Relaxed structures from a DFT study of Al on Ge's site next to P on Ge's site in GeO2 (P3121)

They can include metastable forms, forms that only their symmetry keeps from distorting, and reference structures, such as a clean host or a free molecule. Many lattices were held, and may come from another functional. Learned potentials proposed many of the starting structures, and made any amorphous part.

A supercell with the defect (1 Al, 22 Ge, 48 O and 1 P atoms), relaxed in r2SCAN:
72
Lattice="0 -8.6383 -5.6746 0 8.6383 -5.6746 9.9746 0 5.6746" pbc="T T T"
Ge 2.262 0.084 -9.462
O 1.275 -1.204 -8.865
O 0.809 -3.898 -8.123
O 3.278 0.649 -8.08
Ge 1.403 -2.363 -7.553
P 3.836 2.005 -7.578
O 0.461 1.654 -7.102
O 5.24 1.835 -7.068
O 3.053 -2.601 -7.043
O 2.958 2.553 -6.422
O 0.545 -1.723 -6.168
O 0.538 6.935 -6.162
O 5.546 -1.758 -6.138
Ge 1.314 2.334 -5.75
Ge 1.345 -6.224 -5.704
Al 6.278 2.426 -5.703
Ge 3.894 -1.99 -5.634
O 0.728 -4.676 -5.185
O 8.219 -0.409 -5.159
O 0.82 3.912 -5.217
O 5.645 3.951 -5.179
O 3.275 -0.435 -5.149
O 1.275 1.305 -4.352
O 6.12 1.285 -4.398
O 1.227 -7.254 -4.28
O 3.679 -3.077 -4.263
O 8.736 -3.032 -4.305
O 3.687 5.702 -4.228
Ge 2.275 -0.007 -3.778
Ge 7.128 0.025 -3.844
Ge 4.73 4.348 -3.793
Ge 4.773 -4.318 -3.724
O 1.227 -1.306 -3.268
O 6.174 -1.35 -3.296
O 8.686 3.027 -3.299
O 3.653 3.059 -3.265
O 3.741 -5.654 -3.111
O 0.776 -3.917 -2.404
O 3.226 0.427 -2.379
O 8.129 0.404 -2.435
O 5.711 4.709 -2.372
O 5.747 -3.92 -2.348
Ge 8.82 -6.676 -1.898
Ge 1.378 -2.36 -1.875
Ge 6.364 -2.347 -1.874
Ge 8.778 1.933 -1.939
Ge 3.848 1.99 -1.899
Ge 6.368 6.243 -1.882
O 3.034 -2.568 -1.353
O 8.022 -2.6 -1.393
O 0.515 1.723 -1.395
O 5.496 1.723 -1.388
O 8.028 6.011 -1.388
O 7.884 -6.018 -0.635
O 5.527 -1.669 -0.491
O 3.018 2.626 -0.483
O 7.99 2.62 -0.529
Ge 3.881 -1.917 0.041
Ge 8.858 -1.944 -0.004
Ge 6.35 2.346 0.004
Ge 8.848 6.698 0.004
O 8.22 -0.393 0.481
O 3.305 -0.337 0.56
O 5.705 3.877 0.553
O 8.701 -2.968 1.409
O 6.206 1.297 1.397
Ge 9.723 -4.295 1.896
Ge 7.249 -0.02 1.892
Ge 9.783 4.301 1.854
O 8.784 2.959 2.321
O 6.194 -1.308 2.426
O 8.265 0.38 3.251

A supercell with the defect (1 Al, 22 Ge, 48 O and 1 P atoms), relaxed in HSE06:
72
Lattice="0 -8.6383 -5.6746 0 8.6383 -5.6746 9.9746 0 5.6746" pbc="T T T"
Ge 2.268 0.076 -9.464
O 1.296 -1.199 -8.85
O 0.804 -3.878 -8.143
O 3.278 0.658 -8.099
Ge 1.394 -2.361 -7.554
P 3.83 2.006 -7.581
O 0.441 1.666 -7.086
O 5.226 1.83 -7.063
O 3.025 -2.6 -7.024
O 2.94 2.542 -6.435
O 5.521 -1.776 -6.154
O 0.518 -1.738 -6.189
O 0.512 6.925 -6.181
Ge 1.338 -6.238 -5.702
Ge 1.312 2.324 -5.75
Al 6.276 2.413 -5.702
Ge 3.884 -2.003 -5.636
O 0.73 -4.706 -5.165
O 0.821 3.886 -5.203
O 5.645 3.929 -5.168
O 3.276 -0.462 -5.132
O 8.218 -0.437 -5.142
O 1.296 1.288 -4.372
O 6.136 1.266 -4.407
O 1.242 -7.277 -4.297
O 3.697 -3.092 -4.279
O 8.751 -3.052 -4.327
O 3.704 5.684 -4.245
Ge 2.284 -0.01 -3.779
Ge 7.137 0.02 -3.842
Ge 4.738 4.342 -3.795
Ge 4.777 -4.323 -3.726
O 1.246 -1.294 -3.253
O 6.192 -1.34 -3.278
O 8.703 3.037 -3.278
O 3.672 3.067 -3.249
O 3.749 -5.644 -3.102
O 8.133 0.423 -2.451
O 0.772 -3.894 -2.42
O 5.742 -3.903 -2.365
O 3.228 0.446 -2.398
O 5.713 4.727 -2.392
Ge 8.816 -6.674 -1.901
Ge 1.37 -2.354 -1.876
Ge 6.356 -2.348 -1.874
Ge 8.774 1.938 -1.936
Ge 3.841 1.994 -1.898
Ge 6.36 6.247 -1.882
O 7.997 -2.597 -1.378
O 0.494 1.728 -1.378
O 5.473 1.73 -1.371
O 8.003 6.021 -1.375
O 3.008 -2.561 -1.336
O 7.869 -6.031 -0.653
O 5.502 -1.687 -0.508
O 2.994 2.612 -0.501
O 7.966 2.604 -0.542
Ge 8.848 -1.958 -0.005
Ge 3.873 -1.929 0.04
Ge 6.343 2.334 0.005
Ge 8.84 6.686 0.002
O 8.218 -0.423 0.498
O 3.302 -0.365 0.574
O 5.704 3.848 0.572
O 8.716 -2.988 1.39
O 6.221 1.277 1.378
Ge 9.729 -4.3 1.896
Ge 7.255 -0.024 1.892
Ge 9.789 4.297 1.85
O 8.804 2.966 2.335
O 6.211 -1.299 2.443
O 8.267 0.398 3.231

A supercell with the defect (1 Al, 22 Ge, 48 O and 1 P atoms), relaxed in PBEsol:
72
Lattice="0 -8.6383 -5.6746 0 8.6383 -5.6746 9.9746 0 5.6746" pbc="T T T"
Ge 2.258 0.083 -9.467
O 1.257 -1.206 -8.878
O 0.811 -3.907 -8.113
O 3.277 0.638 -8.075
Ge 1.401 -2.359 -7.554
P 3.837 2.007 -7.579
O 3.061 -2.597 -7.055
O 0.468 1.651 -7.111
O 5.253 1.834 -7.074
O 2.964 2.561 -6.409
O 0.552 -1.714 -6.16
O 0.546 6.939 -6.151
O 5.554 -1.745 -6.127
Ge 1.347 -6.223 -5.706
Ge 1.31 2.335 -5.748
Al 6.287 2.43 -5.699
Ge 3.893 -1.985 -5.635
O 0.731 -4.666 -5.194
O 3.277 -0.42 -5.157
O 8.225 -0.398 -5.167
O 0.822 3.925 -5.225
O 5.653 3.967 -5.182
O 6.118 1.287 -4.387
O 1.216 -7.25 -4.274
O 3.67 -3.069 -4.257
O 8.726 -3.028 -4.293
O 1.266 1.313 -4.339
O 3.676 5.707 -4.219
Ge 2.278 -0.003 -3.776
Ge 7.132 0.024 -3.841
Ge 4.733 4.353 -3.791
Ge 4.776 -4.311 -3.726
O 6.169 -1.356 -3.304
O 1.22 -1.305 -3.276
O 8.676 3.024 -3.31
O 3.648 3.058 -3.274
O 3.732 -5.652 -3.125
O 0.778 -3.925 -2.396
O 3.23 0.421 -2.368
O 8.133 0.393 -2.423
O 5.709 4.705 -2.358
O 5.746 -3.929 -2.336
Ge 8.825 -6.673 -1.898
Ge 1.377 -2.358 -1.876
Ge 6.364 -2.346 -1.871
Ge 8.777 1.935 -1.938
Ge 3.85 1.995 -1.899
Ge 6.368 6.249 -1.879
O 3.042 -2.571 -1.365
O 8.029 -2.606 -1.4
O 0.53 1.718 -1.409
O 5.507 1.721 -1.396
O 8.035 6.008 -1.396
O 7.902 -6.005 -0.627
O 5.533 -1.66 -0.481
O 3.029 2.634 -0.473
O 7.999 2.628 -0.519
Ge 3.88 -1.918 0.041
Ge 8.857 -1.944 -0.002
Ge 6.352 2.348 0.007
Ge 8.848 6.697 0.006
O 8.222 -0.383 0.474
O 3.306 -0.326 0.549
O 5.709 3.891 0.543
O 8.693 -2.964 1.419
O 6.201 1.304 1.409
Ge 9.725 -4.296 1.895
Ge 7.252 -0.017 1.894
Ge 9.784 4.303 1.854
O 8.78 2.953 2.308
O 6.186 -1.309 2.418
O 8.268 0.373 3.263

A supercell with the defect (1 Al, 22 Ge, 48 O and 1 P atoms), relaxed in RPBE:
72
Lattice="0 -8.6383 -5.6746 0 8.6383 -5.6746 9.9746 0 5.6746" pbc="T T T"
Ge 2.246 0.088 -9.464
O 1.222 -1.209 -8.892
O 0.813 -3.927 -8.096
O 3.283 0.612 -8.048
Ge 1.404 -2.359 -7.553
P 3.853 1.994 -7.571
O 3.081 -2.601 -7.07
O 0.495 1.64 -7.121
O 5.284 1.817 -7.085
O 3.003 2.57 -6.38
O 0.576 -1.68 -6.144
O 5.574 -1.718 -6.12
O 0.573 6.959 -6.136
Ge 1.358 -6.205 -5.71
Ge 1.321 2.348 -5.743
Al 6.299 2.447 -5.696
Ge 3.899 -1.968 -5.634
O 0.738 -4.63 -5.21
O 3.283 -0.386 -5.163
O 8.241 -0.357 -5.176
O 0.833 3.955 -5.228
O 5.667 3.997 -5.195
O 6.096 1.307 -4.377
O 1.196 -7.232 -4.264
O 8.697 -3.012 -4.281
O 1.23 1.321 -4.322
O 3.642 -3.064 -4.25
O 3.648 5.71 -4.216
Ge 2.262 -0.002 -3.771
Ge 7.124 0.036 -3.842
Ge 4.726 4.351 -3.797
Ge 4.77 -4.309 -3.726
O 6.143 -1.354 -3.315
O 1.189 -1.313 -3.283
O 3.628 3.041 -3.296
O 8.647 3.015 -3.33
O 3.719 -5.67 -3.13
O 0.781 -3.954 -2.389
O 3.235 0.393 -2.351
O 8.144 0.371 -2.41
O 5.717 4.68 -2.351
O 5.767 -3.95 -2.332
Ge 8.829 -6.676 -1.888
Ge 1.384 -2.372 -1.874
Ge 6.376 -2.348 -1.874
Ge 8.789 1.931 -1.94
Ge 3.861 1.985 -1.901
Ge 6.374 6.242 -1.881
O 3.067 -2.593 -1.378
O 8.058 -2.61 -1.412
O 0.552 1.701 -1.418
O 5.534 1.703 -1.409
O 8.057 5.998 -1.405
O 7.929 -5.978 -0.601
O 5.556 -1.635 -0.473
O 3.056 2.663 -0.466
O 8.025 2.66 -0.514
Ge 3.888 -1.906 0.04
Ge 8.866 -1.919 0.001
Ge 6.363 2.368 0.004
Ge 8.856 6.717 0.007
O 3.315 -0.297 0.544
O 8.233 -0.341 0.474
O 5.72 3.931 0.527
O 8.662 -2.951 1.425
O 6.175 1.327 1.421
Ge 9.709 -4.293 1.889
Ge 7.235 -0.006 1.9
Ge 9.769 4.309 1.858
O 8.748 2.953 2.304
O 6.153 -1.309 2.408
O 8.255 0.356 3.29
